r2SCAN run on orthorhombic Cu2MnTe3(0 1 0) in Fdd2, #43 finished: surface energy per unit area = 0.23 J/m^2